First-principles data

- ordered Rb0.5K0.5SiH3 (Pm): PBE crystallographic density D_x 1.73 g/cm³, decomposition energy (negative if stable) 3 meV atom⁻¹, cohesive energy 2.57 eV/atom
- CsZnSb (P63/mmc): r2SCAN+rVV10 crystallographic density D_x 4.97 g/cm³, decomposition energy (negative if stable) -80 meV atom⁻¹, cohesive energy 2.26 eV/atom
- CaPtZn (Pnma): r2SCAN crystallographic density D_x 8.47 g/cm³, decomposition energy (negative if stable) -31 meV atom⁻¹, cohesive energy 3.94 eV/atom, N(E_F) 0.33 per eV per atom
- PaCo3 (Pm-3m): r2SCAN crystallographic density D_x 12.50 g/cm³, cohesive energy 5.28 eV/atom, N(E_F) 0.55 per eV per atom
- YGaS2 (R-3m): r2SCAN crystallographic density D_x 3.86 g/cm³, decomposition energy (negative if stable) 175 meV atom⁻¹, cohesive energy 4.74 eV/atom
- YAP (yttrium orthoaluminate): r2SCAN+rVV10 crystallographic density D_x 5.39 g/cm³, decomposition energy (negative if stable) -18 meV atom⁻¹, cohesive energy 7.04 eV/atom [measured: density = 5.35 g/cm³ (orthorhombic, single crystal, undoped)]
- CeFeCoGe2 (I-4m2): r2SCAN crystallographic density D_x 7.70 g/cm³, decomposition energy (negative if stable) 68 meV atom⁻¹, cohesive energy 4.68 eV/atom, N(E_F) 0.98 per eV per atom
- LiPt3B (P-62m): r2SCAN crystallographic density D_x 13.79 g/cm³, decomposition energy (negative if stable) 115 meV atom⁻¹, cohesive energy 5.40 eV/atom, N(E_F) 0.31 per eV per atom
- PaIr3B2 (P6/mmm): r2SCAN crystallographic density D_x 16.92 g/cm³, decomposition energy (negative if stable) -38 meV atom⁻¹, cohesive energy 7.37 eV/atom, N(E_F) 0.27 per eV per atom
- LaPd2Ga (Pnma): r2SCAN crystallographic density D_x 8.81 g/cm³, decomposition energy (negative if stable) -23 meV atom⁻¹, cohesive energy 4.64 eV/atom, N(E_F) 0.46 per eV per atom
- K2H2TeO5 (P-1): PBEsol crystallographic density D_x 3.24 g/cm³
- La3Si6N11 (P4bm): r2SCAN crystallographic density D_x 4.87 g/cm³, decomposition energy (negative if stable) -29 meV atom⁻¹, cohesive energy 6.15 eV/atom